Y6CN2 in C2/m by r2SCAN+rVV10 (remark: not an altermagnet) -> current spin polarization along the optimal direction 0.00 %
LiCrS2 in P63mc by DFT (r2SCAN) -> current spin polarization along the optimal direction 0.00 %, largest altermagnetic band splitting 0.00 eV, average altermagnetic spin splitting 0.000 eV, stabilization energy of the best altermagnetic state over the best non-altermagnetic state -1.5 meV per magnetic atom
V3O4 in P2 by r2SCAN+U (remark: not an altermagnet) -> current spin polarization along the optimal direction 0.00 %, largest altermagnetic band splitting 0.00 eV, average altermagnetic spin splitting 0.000 eV
MnVO4 in Cm by r2SCAN+U (remark: not an altermagnet) -> current spin polarization along the optimal direction 0.00 %, largest altermagnetic band splitting 0.00 eV, average altermagnetic spin splitting 0.000 eV
Ti2IrO6 in P2_1/c by r2SCAN+U (remark: not an altermagnet, but too close in energy to one to be ranked) -> current spin polarization along the optimal direction 0.00 %, largest altermagnetic band splitting 0.00 eV, average altermagnetic spin splitting 0.000 eV
MnFeB in Ima2 by DFT (r2SCAN) (remark: not an altermagnet) -> current spin polarization along the optimal direction 0.00 %, largest altermagnetic band splitting 0.00 eV, average altermagnetic spin splitting 0.000 eV
BaCrS2 in P4/nmm by DFT (r2SCAN) -> current spin polarization along the optimal direction 0.00 %, largest altermagnetic band splitting 0.00 eV, average altermagnetic spin splitting 0.000 eV
CsAgCoF6 in P-1 by r2SCAN+U (remark: not an altermagnet) -> current spin polarization along the optimal direction 0.00 %, largest altermagnetic band splitting 0.00 eV, average altermagnetic spin splitting 0.000 eV
HfMoO4 in C2/m by r2SCAN+U (remark: not an altermagnet) -> current spin polarization along the optimal direction 0.00 %, largest altermagnetic band splitting 0.00 eV, average altermagnetic spin splitting 0.000 eV
BaIrO4 in P-1 by DFT (r2SCAN) (remark: not an altermagnet) -> current spin polarization along the optimal direction 0.00 %, largest altermagnetic band splitting 0.00 eV, average altermagnetic spin splitting 0.000 eV
Cu2ZnO3 in F222 by r2SCAN+U (remark: not an altermagnet) -> current spin polarization along the optimal direction 0.00 %, largest altermagnetic band splitting 0.00 eV, average altermagnetic spin splitting 0.000 eV
Mn4Ni3Cu8Au in P4mm by DFT (r2SCAN) (remark: not an altermagnet) -> current spin polarization along the optimal direction 0.00 %, largest altermagnetic band splitting 0.00 eV, average altermagnetic spin splitting 0.000 eV
Y2FeNi in I41md by DFT (r2SCAN) -> current spin polarization along the optimal direction 9 %, largest altermagnetic band splitting 0.64 eV, average altermagnetic spin splitting 0.097 eV, stabilization energy of the best altermagnetic state over the best non-altermagnetic state 37.4 meV per magnetic atom
MnF3 in C2/c by r2SCAN+U -> current spin polarization along the optimal direction 0.00 %, largest altermagnetic band splitting 0.00 eV, average altermagnetic spin splitting 0.000 eV, stabilization energy of the best altermagnetic state over the best non-altermagnetic state -57.6 meV per magnetic atom
Fe2Se3 in C2/c by DFT (r2SCAN) -> current spin polarization along the optimal direction 0.00 %, largest altermagnetic band splitting 0.00 eV, average altermagnetic spin splitting 0.000 eV
Co2Ti3V(PO4)6 in R3 by r2SCAN+U (remark: not an altermagnet) -> current spin polarization along the optimal direction 0.00 %, largest altermagnetic band splitting 0.00 eV, average altermagnetic spin splitting 0.000 eV
Co2VO5 in Pnnm by r2SCAN+U (remark: not an altermagnet) -> current spin polarization along the optimal direction 0.00 %, largest altermagnetic band splitting 0.00 eV, average altermagnetic spin splitting 0.000 eV
RuVO4 in I4_1md by r2SCAN+U (remark: not an altermagnet) -> current spin polarization along the optimal direction 0.00 %, largest altermagnetic band splitting 0.00 eV, average altermagnetic spin splitting 0.000 eV
Co2CuGa4 in P4/mmm by DFT (r2SCAN) (remark: not an altermagnet) -> current spin polarization along the optimal direction 0.00 %, largest altermagnetic band splitting 0.00 eV, average altermagnetic spin splitting 0.000 eV
MgTi14O25 in P1 by r2SCAN+U (remark: not an altermagnet, but too close in energy to one to be ranked) -> current spin polarization along the optimal direction 0.00 %, largest altermagnetic band splitting 0.00 eV, average altermagnetic spin splitting 0.000 eV
NiTeO4 in I4_1md by r2SCAN+U (remark: not an altermagnet) -> current spin polarization along the optimal direction 0.00 %, largest altermagnetic band splitting 0.00 eV, average altermagnetic spin splitting 0.000 eV
Sc3VO6 in R-3 by r2SCAN+U (remark: not an altermagnet) -> current spin polarization along the optimal direction 0.00 %, largest altermagnetic band splitting 0.00 eV, average altermagnetic spin splitting 0.000 eV
NdCrS3 in Pnma by DFT (r2SCAN) -> current spin polarization along the optimal direction 0.00 %, largest altermagnetic band splitting 0.00 eV, average altermagnetic spin splitting 0.000 eV, stabilization energy of the best altermagnetic state over the best non-altermagnetic state -3.5 meV per magnetic atom
CrVBO5 in C2/c by DFT (r2SCAN) (remark: not an altermagnet) -> current spin polarization along the optimal direction 0.00 %, largest altermagnetic band splitting 0.00 eV, average altermagnetic spin splitting 0.000 eV